Compound  Symmetry  Case  Theory  Remark  Result
TaWMo2P4  No. 25  -  MS2  -  density of states within about 0.4 eV of the Fermi level 0.423 states/eV per atom
AuBiNCl  No. 160  -  vdW-DF-cx  -  density of states within about 0.4 eV of the Fermi level 0.616 states/eV per atom
BaSrPt2As2  No. 164  3:3 superlattice  GGA-PBE  doubtful: differences from other cells or methods may come from unequal k-meshes, smearings or other settings  density of states within about 0.4 eV of the Fermi level 0.559 states/eV per atom
α-W  -  -  PW91  -  density of states within about 0.4 eV of the Fermi level 0.480 states/eV per atom
Ru2IrNi  I4/mmm  -  r²SCAN  -  density of states within about 0.4 eV of the Fermi level 1.293 states/eV per atom
AlW2  No. 69  -  vdW-DF-cx  -  density of states within about 0.4 eV of the Fermi level 0.508 states/eV per atom
HfVCN  No. 123  -  PW91  doubtful  density of states within about 0.4 eV of the Fermi level 0.637 states/eV per atom
NbMoS4  P-6m2  -  PBE+D3(BJ)  doubtful  density of states within about 0.4 eV of the Fermi level 0.360 states/eV per atom
TcNi  No. 123  3:3 superlattice  GGA-PBE  -  density of states within about 0.4 eV of the Fermi level 1.312 states/eV per atom; Drude plasma energy (mean over directions) 5.636 eV; Drude plasma energy (in the basal plane) 6.296 eV; Drude plasma energy (along c) 4.004 eV; resistivity times mean free path, ρλ (mean over directions) 6.176 10⁻¹⁶ Ω m²; resistivity times mean free path, ρλ (in the basal plane) 4.791 10⁻¹⁶ Ω m²
HfTiSe2TeS  No. 156  1:1 superlattice  r2SCAN+D3(BJ)  doubtful  density of states within about 0.4 eV of the Fermi level 0.178 states/eV per atom
TiGeSi  No. 22  -  optB88-vdW  -  density of states within about 0.4 eV of the Fermi level 0.374 states/eV per atom
HfNbCN  No. 156  -  LDA  -  density of states within about 0.4 eV of the Fermi level 0.197 states/eV per atom
Ag2Li4BiSb  P4/mmm  1 + 1 superlattice  LDA  doubtful: the cells may differ in a second way, such as a distortion that only some of them made, so their differences needn't come from the stated change  density of states within about 0.4 eV of the Fermi level 0.173 states/eV per atom
Ni4SiGe3  No. 6  -  GGA-PBE  -  density of states within about 0.4 eV of the Fermi level 0.326 states/eV per atom
ZrTiSi2  Pmn21  -  vdW-DF-cx  -  density of states within about 0.4 eV of the Fermi level 0.371 states/eV per atom
Fe2PtNi  No. 123  -  LDA  -  density of states within about 0.4 eV of the Fermi level 0.929 states/eV per atom; spin polarisation near the Fermi level -14.82 %; largest spin moment on one atom 2.609 μB